Calculated properties

HSE06 hybrid DFT predicts that Ta on Al's site in wurtzite AlN (P63mc) (charge +1, spin 1/2, about Cs symmetry, nucleus: Ta with 5 N at 1.96 to 2.78 Å, part of the defect and with the most spin) (remark: transition-metal guests' couplings missed their lab check; much of the isotropic part may be the PAW potential's error; the PAW potential made test molecules' isotropic parts too large; the orbital term is left out, and may be large; the isotropic part lacks core polarization; in a test radical the isotropic part was over 25% off the all-electron value) has a principal ¹⁸¹Ta hyperfine value (smallest in size) of -230 MHz, a principal ¹⁸¹Ta hyperfine value (middle in size) of -315 MHz and a principal ¹⁸¹Ta hyperfine value (largest in size) of -456 MHz.